DFT results

ScSbO<sub>3</sub> [R3m] was studied in DFT-PBEsol, where its V/N equals 14.5 Å^3/atom.

Within DFT (LDA), InAl<sub>3</sub>P<sub>2</sub>Sb<sub>2</sub> [Cm] (biaxially strained by +1% in the (001) plane) is found to have a V/N of 25.4 Å^3/atom.